DFT results

the gas-phase dissociative electron attachment e⁻ + AsOBr → AsBr + O⁻ was studied in CCSD(T)//ωB97X-D3(BJ) (remark: not checked against measurements), where its minimum energy thermochemically required for the reaction at 0 K equals 3.77 eV. the electron-attachment-induced fragmentation of vapor-phase IrClBr into IrBr⁻ and neutral Cl was studied in B2GP-PLYP-D3(BJ)//ωB97X-D3(BJ) (remark: not checked against measurements; a ground state's spin is unsure), where its minimum energy thermochemically required for the reaction at 0 K equals 1.92 eV. the gas-phase dissociative ionization e⁻ + MoCl(NCMe)2 → Mo(NCMe)2 + Cl⁺ + 2 e⁻ (NCMe: acetonitrile) was studied in B2GP-PLYP-D3(BJ)//ωB97X-D3(BJ) (remark: not checked against measurements), where its minimum energy thermochemically required for the reaction at 0 K equals 17.33 eV. the gas-phase dissociative ionization e⁻ + BMe3(PH3) → BMe2(PH3) + CH3⁺ + 2 e⁻ was studied in ωB97M-V//ωB97X-D3(BJ) (remark: not checked against measurements), where its minimum energy thermochemically required for the reaction at 0 K equals 13.34 eV. the polar dissociation of an isolated SiH2(OSiH3) molecule to SiH(OSiH3)⁺ and H⁻ by electron impact was studied in r²SCAN-D4//ωB97X-D3(BJ) (remark: not checked against measurements), where its minimum energy thermochemically required for the reaction at 0 K equals 10.14 eV. Within B2GP-PLYP-D3(BJ)//ωB97X-D3(BJ), the gas-phase dissociative ionization e⁻ + MoOCl(NEtMe) → MoO(NEtMe)⁺ + Cl + 2 e⁻ (remark: not checked against measurements; a ground state's spin is unsure) is found to have a minimum energy thermochemically required for the reaction at 0 K of 11.49 eV. Within CCSD(T)//ωB97X-D3(BJ), the electron-attachment-induced fragmentation of vapor-phase RuH2Cl2 into RuH2Cl⁻ and neutral Cl (remark: not checked against measurements) is found to have a minimum energy thermochemically required for the reaction at 0 K of 1.38 eV. Within PBE0-D3(BJ)//ωB97X-D3(BJ), the gas-phase dissociative ionization e⁻ + InMe2(OiPr) → InMe(OiPr)⁺ + CH3 + 2 e⁻ (remark: not checked against measurements) is found to have a minimum energy thermochemically required for the reaction at 0 K of 8.86 eV. the gas-phase ion-pair formation e⁻ + NbO(OH) → Nb(OH)⁺ + O⁻ + e⁻ was studied in PBE0-D3(BJ)//ωB97X-D3(BJ) (remark: not checked against measurements), where its minimum energy thermochemically required for the reaction at 0 K equals 12.48 eV. Within B2GP-PLYP-D3(BJ)//ωB97X-D3(BJ), the OH⁺ + MoF2 + 2e⁻ fragmentation channel of gas-phase MoF2(OH) under electron impact (remark: not checked against measurements) is found to have a minimum energy thermochemically required for the reaction at 0 K of 17.39 eV. gas-phase negative ion formation via e⁻ + ClO3F → ClO2F + O⁻ was studied in ωB97M-V//ωB97X-D3(BJ) (remark: not checked against measurements), where its minimum energy thermochemically required for the reaction at 0 K equals 0.66 eV. Within CCSD(T)//ωB97X-D3(BJ), the gas-phase dissociative ionization e⁻ + SiHMeCl2 → SiMeCl2 + H⁺ + 2 e⁻ (remark: not checked against measurements) is found to have a minimum energy thermochemically required for the reaction at 0 K of 17.55 eV.